DFT results

The etch step (*Ge)SiCl3 + Cl(g) → *Ge• + SiCl4(g) (Cl• breaking the last Si-Ge back bond, from the Si side; once the site has reacted with 2 Cl2) on Si0.5Ge0.5(100)-(2×1), with one Cl on each dimer atom (at a site where one Si atom starts bonded to Cl at 2.07, Cl at 2.07, Cl at 2.09, Cl at 2.68, Ge at 2.55 Å, 1.22 nm² cell) was studied in r²SCAN+rVV10 (remark: includes the strain of a crowded layer; one random arrangement of the alloy), where its silicon-chlorine distance in the transition-state geometry, for the bond that forms equals 2.94 angstrom, its interatomic Si-Ge distance in the activated complex (bond cleaved by the reaction) equals 2.70 angstrom and its lower limit of the imaginary vibrational frequency at the transition state equals 254 1/cm. The reaction SiH2Cl2 → SiH2Cl* + Cl* (dissociative adsorption) on Al(111) clean surface (in-plane supercell area 1.10 nm²) was studied in r²SCAN+rVV10, where its R(Si-Cl) in the transition-state geometry, bond broken equals 2.13 angstrom and its lower limit of the transition-state imaginary frequency equals 171 1/cm.